tetragonal Cu2ZnSnS4 (space group I-42m), W incorporated on the Sn sublattice, 1-in-5 replacement
functional: optB86b-vdW
total magnetization of the cell: 1.923 μ_B
largest local spin magnetic moment μ_spin: 1.292 μ_B

orthorhombic NbBr2I2 (space group Immm), Se incorporated on the Br sublattice, 1-in-12 replacement
functional: TASK
total magnetization of the cell: 0.998 μ_B
largest local spin magnetic moment μ_spin: 0.705 μ_B